Formula	Symmetry	Functional	Result
gadolinium nickel silicide Gd3Ni6Si2	Im-3m	r2SCAN	C11 193 GPa; C12 87.2 GPa; C44 80.7 GPa
calcium gold silicide CaAu2Si2	I4/mmm	r2SCAN	average volume of calcium atoms by Bader partitioning 13.6 Å³; average volume of gold atoms by Bader partitioning 23.4 Å³; average volume of silicon atoms by Bader partitioning 16.9 Å³